Calculated properties

formula	symmetry	theory	result
MgWO4 (magnesium tungstate)	No. 141	r2SCAN + spin-orbit coupling	valence spin splitting 0.00 meV; valence spin splitting coefficient α 0.00 eV Å; conduction spin splitting 0.00 meV; conduction spin splitting coefficient α 0.00 eV Å
ScPtSi2	Cmcm	r²SCAN	colour CIELAB (L*) 74; colour CIELAB (a*) 3; colour CIELAB (b*) 1; colour CIELAB (C*) 3
Na2LuF6	No. 1	r²SCAN	mean electron effective mass 25.00 m_e
Ca2In3Si2	No. 12	r²SCAN	reflectance (450 nm) 61 %; reflectance (550 nm) 61 %; reflectance (633 nm) 61 %; reflectance (650 nm) 61 %
Ba3NiSb2O9	P-3m1	r2SCAN+U	elastic constant (C11) 266 GPa; elastic constant (C12) 81.5 GPa; elastic constant (C13) 73.6 GPa; elastic constant (C33) 281 GPa; elastic constant (C44) 79.2 GPa; elastic constant (C14) 12.9 GPa
Ba2Hg3Sn	No. 8	r²SCAN	states at the Fermi level per eV per atom of its element (Ba 5d) 0.73; states at the Fermi level per eV per atom of its element (Hg 5d) 0.010; states at the Fermi level per eV per atom of its element (Sn 5s) 0.012; states at the Fermi level per eV per atom of its element (Sn 5p) 0.24
YAuSe2	Ama2	r²SCAN	electron mass (along a) 0.22 m_e; electron mass (along b) 0.26 m_e; electron mass (along c) 6.8 m_e
Sr2Rh3CuSb4	P-4m2	r²SCAN	density 7.72 g/cm³
Ba3AgFe2O9	P-3m1	r2SCAN+U	largest spin moment within a sphere 3.39 μB
MgAgZnAl2	No. 107	r²SCAN	nearest neighbours (Ag–Zn) 2.54 Å; nearest neighbours (Zn–Al) 2.59 Å; nearest neighbours (Mg–Zn) 2.98 Å
Ba6NiPd	P-31c	r²SCAN	site moments (Ni) 0.22 μB
CaCuMg30O32	No. 123	r2SCAN+U	field gradient Vzz (Ca) 2.33 ×10²¹ V/m²; field gradient's asymmetry (Ca) 0.00; quadrupole coupling size (Ca) 2.30 MHz; highest NQR line (Ca) 0.493 MHz; field gradient Vzz (Cu) 22.2 ×10²¹ V/m²; field gradient's asymmetry (Cu) 0.00